crystal; symmetry; system; theory; remark; result
Sn2Pb3Ge5; No. 160; -; DFT (PBEsol); -; DOS(EF) 0.130 states/eV per atom
CdAuP3; No. 12; -3% biaxial strain in the (010) plane, other dimensions held; DFT (PBEsol); -; "DOS(EF) 0.230 states/eV per atom; elastic strain energy 18.66 meV/atom; average of the two in-plane principal stresses (tension taken as positive) -5.306 GPa"
RhSn; No. 194; -; r2SCAN meta-GGA; -; "DOS(EF) 0.332 states/eV per atom; mean carrier speed at the Fermi energy 8.596 10⁵ m/s"
NbZrCN; No. 123; at 12 GPa; WC; -; "DOS(EF) 0.334 states/eV per atom; mean carrier speed at the Fermi energy 8.205 10⁵ m/s"
La2RuAlO6; No. 123; -; DFT-LDA; -; DOS(EF) 0.369 states/eV per atom
Fe4Se3Te; Pmm2; +2% biaxial strain in the (001) plane; AM05; -; "DOS(EF) 1.119 states/eV per atom; spin polarization near EF -40.20 %; maximum site-projected spin moment 2.131 Bohr magnetons"
Ba2HfNbO6; No. 123; -; DFT (PBE); -; "DOS(EF) 0.242 states/eV per atom; Voigt–Reuss–Hill shear modulus 95.49 GPa; VRH-averaged elastic modulus E 239.1 GPa; elastic tensor component C11 310.8 GPa; elastic tensor component C12 86.38 GPa; elastic tensor component C13 89.19 GPa"
CoAg; R-3m; -; DFT (PBE); -; "DOS(EF) 0.949 states/eV per atom; mean carrier speed at the Fermi energy 3.647 10⁵ m/s; spin polarization near EF -71.02 %; maximum site-projected spin moment 1.825 Bohr magnetons"
Bi2SbS3; No. 164; at 1 GPa; r2SCAN meta-GGA; doubtful; DOS(EF) 0.483 states/eV per atom
BaCu2As2; No. 139; -; DFT (PBEsol); -; DOS(EF) 0.473 states/eV per atom
ordered AuBr0.5I0.5; No. 38; -2% biaxial strain in the (010) plane; PBE+D3; -; DOS(EF) 0.083 states/eV per atom
hcp Pd; -; -; WC; doubtful; DOS(EF) 2.460 states/eV per atom